At the r²SCAN+rVV10 level, orthorhombic K₂BaHgBi₂ intermetallic in Pmc2₁ shows a nearest-neighbour Hg–Bi distance of 3.05 angstrom, a nearest-neighbour K–Bi distance of 3.41 angstrom and a nearest-neighbour Ba–Bi distance of 3.55 angstrom.